Task: estimate the DFT (r2SCAN) result for a platinum-on-carbon substitution in Si₂CN₄ in Aea2.
Answer: Q_Bader(Pt), q = 0 0.86 e, Q_Bader(Pt), q = -1 0.59 e, Q_Bader(Pt), q = -2 0.39 e, Q_Bader(Pt), q = -3 0.13 e and Q_Bader(Pt), q = -4 0.21 e

Q: What does r²SCAN+rVV10 give for interstitial platinum in In₃AlAs₄ in P4̄3m (alloy with ordered site occupancies)?
A: The Q_Bader(Pt), q = +1 is -0.66 e and the Q_Bader(Pt), q = 0 is -0.85 e.

Q: What does DFT (r2SCAN) give for interstitial platinum in InAl₃As₄ in P4̄3m (alloy with ordered site occupancies)?
A: The Q_Bader(Pt), q = +2 is -1.17 e, the Q_Bader(Pt), q = +1 is -1.26 e, the Q_Bader(Pt), q = 0 is -1.38 e and the Q_Bader(Pt), q = -1 is -1.60 e.